Relaxed structures from a DFT study of SiBr2I2 adsorbed on Si-terminated ZrSi2(021) (axes c < a < b)

They can include metastable forms and reference structures, such as a clean host or a free molecule. Learned potentials proposed many of the starting structures, and made any amorphous part.

A slab (Br2I2Si37Zr18), relaxed in rev-vdW-DF2 with the first 30 atoms held:
59
Lattice="9.9472 0 0 -3.7619 9.2084 0 0 0 27.5" pbc="T T F"
Si 2.498 0.55 6
Si 4.559 3.619 6
Si 6.621 6.689 6
Si 7.399 1.712 6.352
Si -0.487 4.781 6.352
Si 1.575 7.851 6.352
Zr 9.669 0.187 7.045
Zr 1.783 3.256 7.045
Zr 3.845 6.326 7.045
Zr 4.782 1.242 7.301
Zr 6.844 4.311 7.301
Zr -1.041 7.381 7.301
Si -0.833 2.787 7.993
Si 1.229 5.856 7.993
Si 3.291 8.926 7.993
Si 2.007 0.879 8.345
Si 4.068 3.949 8.345
Si 6.13 7.018 8.345
Si 5.917 2.707 9.291
Si -1.969 5.777 9.291
Si 0.093 8.846 9.291
Si 8.756 0.8 9.642
Si 0.871 3.869 9.642
Si 2.932 6.939 9.642
Zr 3.141 2.345 10.335
Zr 5.202 5.414 10.335
Zr -2.683 8.484 10.335
Zr 6.14 0.33 10.591
Zr 8.202 3.4 10.591
Zr 0.316 6.469 10.591
Si 0.525 1.894 11.273
Si 2.565 4.94 11.265
Si 4.626 8.03 11.26
Si -2.443 6.099 11.642
Si 3.363 0.002 11.683
Si 5.39 3.027 11.674
Si 7.241 1.814 12.589
Si -0.633 4.874 12.592
Si 1.43 7.96 12.589
Si 4.289 6.005 12.944
Si -3.577 9.109 12.967
Si 2.306 2.911 13.069
Zr 6.647 4.424 13.616
Zr -1.232 7.528 13.622
Zr 4.592 1.385 13.734
Zr 1.686 5.55 13.84
Zr -0.366 2.477 13.871
Zr 3.72 8.606 13.874
Si 6.074 7.062 14.295
Si 1.806 0.918 14.513
Si 3.942 4.154 14.525
Si 7.073 1.975 14.927
Si -0.849 5.023 14.933
Si 1.269 7.991 15.02
I 4.941 7.736 16.492
I 3.984 1.935 16.884
Si 0.558 8.602 17.17
Br -1.396 7.713 17.842
Br 2.012 8.349 18.874

A slab (Br2I2Si37Zr18), relaxed in rev-vdW-DF2 with the first 30 atoms held:
59
Lattice="9.9472 0 0 -3.7619 9.2084 0 0 0 27.5" pbc="T T F"
Si 2.498 0.55 6
Si 4.559 3.619 6
Si 6.621 6.689 6
Si 7.399 1.712 6.352
Si -0.487 4.781 6.352
Si 1.575 7.851 6.352
Zr 9.669 0.187 7.045
Zr 1.783 3.256 7.045
Zr 3.845 6.326 7.045
Zr 4.782 1.242 7.301
Zr 6.844 4.311 7.301
Zr -1.041 7.381 7.301
Si -0.833 2.787 7.993
Si 1.229 5.856 7.993
Si 3.291 8.926 7.993
Si 2.007 0.879 8.345
Si 4.068 3.949 8.345
Si 6.13 7.018 8.345
Si 5.917 2.707 9.291
Si -1.969 5.777 9.291
Si 0.093 8.846 9.291
Si 8.756 0.8 9.642
Si 0.871 3.869 9.642
Si 2.932 6.939 9.642
Zr 3.141 2.345 10.335
Zr 5.202 5.414 10.335
Zr -2.683 8.484 10.335
Zr 6.14 0.33 10.591
Zr 8.202 3.4 10.591
Zr 0.316 6.469 10.591
Si 0.508 1.88 11.29
Si 2.575 4.957 11.291
Si 4.636 8.022 11.272
Si 5.408 3.057 11.657
Si -2.474 6.116 11.654
Si -0.423 9.184 11.656
Si 7.246 1.829 12.6
Si -0.638 4.883 12.589
Si 1.409 7.948 12.601
Si 2.238 2.951 12.996
Si 4.321 6.032 13.003
Si -3.588 9.066 13.002
Zr 4.557 1.393 13.612
Zr 6.625 4.46 13.64
Zr -1.262 7.528 13.641
Zr -0.385 2.493 13.938
Zr 1.67 5.552 13.938
Zr 3.724 8.635 13.858
Si 1.866 0.962 14.414
Si 3.939 4.048 14.413
Si 5.929 7.154 14.551
Si 6.968 1.968 14.934
Si -0.913 5.067 14.909
Si 1.178 8.151 14.936
I -0.343 2.198 17.133
I 1.959 5.628 17.134
Br 3.537 2.082 17.697
Si 1.714 3.306 18.094
Br 1.422 3.504 20.292

A slab (Br2I2Si37Zr18), relaxed in rev-vdW-DF2 with the first 30 atoms held:
59
Lattice="9.9472 0 0 -3.7619 9.2084 0 0 0 27.5" pbc="T T F"
Si 2.498 0.55 6
Si 4.559 3.619 6
Si 6.621 6.689 6
Si 7.399 1.712 6.352
Si -0.487 4.781 6.352
Si 1.575 7.851 6.352
Zr 9.669 0.187 7.045
Zr 1.783 3.256 7.045
Zr 3.845 6.326 7.045
Zr 4.782 1.242 7.301
Zr 6.844 4.311 7.301
Zr -1.041 7.381 7.301
Si -0.833 2.787 7.993
Si 1.229 5.856 7.993
Si 3.291 8.926 7.993
Si 2.007 0.879 8.345
Si 4.068 3.949 8.345
Si 6.13 7.018 8.345
Si 5.917 2.707 9.291
Si -1.969 5.777 9.291
Si 0.093 8.846 9.291
Si 8.756 0.8 9.642
Si 0.871 3.869 9.642
Si 2.932 6.939 9.642
Zr 3.141 2.345 10.335
Zr 5.202 5.414 10.335
Zr -2.683 8.484 10.335
Zr 6.14 0.33 10.591
Zr 8.202 3.4 10.591
Zr 0.316 6.469 10.591
Si 0.506 1.876 11.32
Si 2.574 4.951 11.268
Si 4.651 8.013 11.294
Si -0.417 9.176 11.643
Si 5.423 3.069 11.665
Si -2.474 6.102 11.686
Si 7.258 1.827 12.58
Si -0.632 4.86 12.565
Si 1.398 7.968 12.583
Si 2.224 3.027 12.908
Si 4.279 5.951 13.014
Si -3.581 9.114 13.01
Zr 4.539 1.408 13.598
Zr 6.603 4.46 13.742
Zr -1.28 7.559 13.67
Zr 1.649 5.578 13.84
Zr 3.713 8.625 13.879
Zr -0.397 2.538 13.985
Si 1.881 1.038 14.448
Si 5.927 7.146 14.438
Si 3.778 3.989 14.545
Si 6.962 1.916 14.891
Si 1.202 8.142 14.917
Si -0.779 5.147 14.96
I -2.118 8.412 16.531
I 6.038 4.543 16.959
Br -0.424 2.445 17.095
Si -1.328 4.599 17.154
Br -0.739 5.446 19.153

A slab (Br2I2Si37Zr18), relaxed in rev-vdW-DF2 with the first 30 atoms held:
59
Lattice="9.9472 0 0 -3.7619 9.2084 0 0 0 27.5" pbc="T T F"
Si 2.498 0.55 6
Si 4.559 3.619 6
Si 6.621 6.689 6
Si 7.399 1.712 6.352
Si -0.487 4.781 6.352
Si 1.575 7.851 6.352
Zr 9.669 0.187 7.045
Zr 1.783 3.256 7.045
Zr 3.845 6.326 7.045
Zr 4.782 1.242 7.301
Zr 6.844 4.311 7.301
Zr -1.041 7.381 7.301
Si -0.833 2.787 7.993
Si 1.229 5.856 7.993
Si 3.291 8.926 7.993
Si 2.007 0.879 8.345
Si 4.068 3.949 8.345
Si 6.13 7.018 8.345
Si 5.917 2.707 9.291
Si -1.969 5.777 9.291
Si 0.093 8.846 9.291
Si 8.756 0.8 9.642
Si 0.871 3.869 9.642
Si 2.932 6.939 9.642
Zr 3.141 2.345 10.335
Zr 5.202 5.414 10.335
Zr -2.683 8.484 10.335
Zr 6.14 0.33 10.591
Zr 8.202 3.4 10.591
Zr 0.316 6.469 10.591
Si 0.511 1.878 11.277
Si 2.569 4.956 11.293
Si 4.64 8.024 11.278
Si 5.414 3.045 11.654
Si -2.473 6.125 11.659
Si -0.42 9.181 11.66
Si 7.237 1.821 12.595
Si -0.639 4.891 12.587
Si 1.418 7.95 12.581
Si 2.25 2.923 13.016
Si 4.328 6.02 13.014
Si -3.546 9.065 13.017
Zr 4.572 1.37 13.626
Zr 6.644 4.457 13.626
Zr -1.243 7.517 13.65
Zr -0.387 2.482 13.87
Zr 1.667 5.563 13.95
Zr 3.739 8.629 13.874
Si 3.987 4.005 14.412
Si 1.825 0.991 14.556
Si 5.955 7.145 14.552
Si 7.028 1.961 14.933
Si -0.886 5.012 14.928
Si 1.213 8.128 14.934
I 2.565 4.942 16.762
I 0.565 8.471 18.191
Br -1.212 5.067 18.328
Si 0.842 5.996 18.564
Br 1.509 5.667 20.681

A slab (Br2I2Si37Zr18), relaxed in rev-vdW-DF2 with the first 30 atoms held:
59
Lattice="9.9472 0 0 -3.7619 9.2084 0 0 0 27.5" pbc="T T F"
Si 2.498 0.55 6
Si 4.559 3.619 6
Si 6.621 6.689 6
Si 7.399 1.712 6.352
Si -0.487 4.781 6.352
Si 1.575 7.851 6.352
Zr 9.669 0.187 7.045
Zr 1.783 3.256 7.045
Zr 3.845 6.326 7.045
Zr 4.782 1.242 7.301
Zr 6.844 4.311 7.301
Zr -1.041 7.381 7.301
Si -0.833 2.787 7.993
Si 1.229 5.856 7.993
Si 3.291 8.926 7.993
Si 2.007 0.879 8.345
Si 4.068 3.949 8.345
Si 6.13 7.018 8.345
Si 5.917 2.707 9.291
Si -1.969 5.777 9.291
Si 0.093 8.846 9.291
Si 8.756 0.8 9.642
Si 0.871 3.869 9.642
Si 2.932 6.939 9.642
Zr 3.141 2.345 10.335
Zr 5.202 5.414 10.335
Zr -2.683 8.484 10.335
Zr 6.14 0.33 10.591
Zr 8.202 3.4 10.591
Zr 0.316 6.469 10.591
Si 0.502 1.891 11.26
Si 2.587 4.963 11.273
Si 4.627 8.009 11.264
Si -0.382 9.169 11.642
Si 5.425 3.071 11.683
Si 7.452 6.096 11.674
Si 7.254 1.821 12.589
Si -0.645 4.883 12.589
Si 1.429 7.944 12.592
Si -3.596 9.075 12.943
Si 2.246 2.971 12.967
Si 4.368 5.981 13.069
Zr 4.592 1.39 13.622
Zr -1.238 7.493 13.616
Zr 6.654 4.455 13.734
Zr 3.748 8.619 13.839
Zr -0.404 2.467 13.874
Zr 1.696 5.547 13.871
Si 1.951 0.923 14.294
Si 3.868 3.987 14.512
Si 6.005 7.223 14.524
Si -0.812 5.045 14.928
Si 1.213 8.092 14.933
Si 7.093 1.852 15.018
I 0.819 1.596 16.492
I 6.048 5.01 16.885
Si 6.381 2.468 17.166
Br 4.426 1.577 17.835
Br 7.834 2.21 18.871
